Computed values

r2SCAN meta-GGA run on Ca5Pd3 (I4/mcm, no. 140) finished: enthalpy of formation = -0.58 eV/atom
r2SCAN meta-GGA run on La2Ir3AgAs4 (P-4m2) finished: volume = 19.4 Å³/atom
r2SCAN meta-GGA run on BaAgO2 (P4/mmm, no. 123) finished: lightness (L*) = 57, color coordinate a* = 19, color parameter b* = 28, CIELAB chroma C* = 33
r2SCAN meta-GGA run on AcMnOTe2 (C2/m, no. 12) finished: density of states at the Fermi energy including spin-orbit interaction = 0.22 per eV per atom